Simulation summary

Calculations on the (111) surface of AgHgAsO4 (Cmcm) with r2SCAN yield a surface energy of 0.38 J/m2.
Calculations on the (150) face of Ca<sub>2</sub>CdAs<sub>2</sub> (Cmc2<sub>1</sub>) with r2SCAN yield a surface energy of 0.78 J/m2.
With r2SCAN+rVV10, we obtain for the (02-27) face of Ba<sub>3</sub>In<sub>4</sub>O<sub>9</sub> (R32) a surface energy of 1.14 J/m2.
Calculations on the (601) face of Fe<sub>8</sub>Co<sub>2</sub>Si (C2/m) with r2SCAN yield a surface energy of 2.44 J/m2.
With r2SCAN, we obtain for the (31-2) surface of Ni5Ru2 (C2/c) a surface energy of 2.31 J/m2.
Calculations on the (100) face of MgB<sub>4</sub> (magnesium tetraboride) (Pnma) with LDA yield a surface energy of 2.20 J/m2.
With r2SCAN+rVV10, we obtain for the (401) face of Sr<sub>2</sub>Ga (C2/m) a surface energy of 0.51 J/m2.
With r2SCAN, we obtain for the (110) face of CdBeO<sub>2</sub> (I-42d) a surface energy of 1.08 J/m2.